Compound	Symmetry	System	Theory	ΔE vs. the undeformed cell [meV/atom]	Average in-plane stress (tensile positive) [GPa]
MgO5Zn4	#156	+1% (0001) biaxial strain, out-of-plane dimension fixed	MACE-MPA-0 (machine-learned potential)	2.251	2.841
FeNi3	#12	under biaxial strain of -0.5% in the (001) plane	MACE-MPA-0 (machine-learned potential)	0.510	-1.480